Calculated properties

Compound & Space group & System & Method & Remark & Result & experiment \\
\hline
LiMg2AlV4O8 & C222 & - & r2SCAN+U & - & V/N 9.5 Å3/atom & - \\
Al$_{12}$C$_5$S$_8$ & I$\bar{4}$ & (110) slab & r2SCAN+rVV10 & - & γ$_{surf}$ 1.39 J/m² & - \\
Cu(NO3)2 & P-3 & - & r2SCAN+U+rVV10 & - & formation energy per atom -0.40 eV/atom & Cu(NO3)2 (phase not stated): formation enthalpy -303 kJ/mol, or -0.349 eV/atom (298 K) \\
Al$_3$BN$_4$ & Cm & - & DFT-r2SCAN & - & crystallographic density D$_x$ 3.30 g/cm3; E$_{compound}$ − E$_{competing}$ phases 259 meV atom⁻¹; cohesive energy 5.82 eV/atom & - \\
V$_7$TaLu$_3$SiO$_{24}$ & P1 & element: Si & DFT-r2SCAN & - & mean screening shift of the Si 2p3/2 core level 1.27 eV & - \\
LaB$_9$ & P$\bar{3}$m1 & - & r2SCAN+rVV10 & - & formation energy per atom -0.41 eV/atom & - \\
KSc(CO3)2 & R-3 & - & DFT-r2SCAN & - & crystallographic density D$_x$ 2.65 g/cm3; E$_{compound}$ − E$_{competing}$ phases -98 meV atom⁻¹; cohesive energy 5.98 eV/atom & - \\
Ga$_3$Ir$_4$Ti & Im$\bar{3}$m & - & DFT-r2SCAN & the magnetic order is undecided & maximum magnetic moment on an individual atom 0.12 μ_B; volume magnetization μ$_{0M}$ 0.05 T; absolute value of the spin polarization at E$_F$ 29 %; energy change from FM to the most stable non-FM ordering 1 meV per magnetic atom & - \\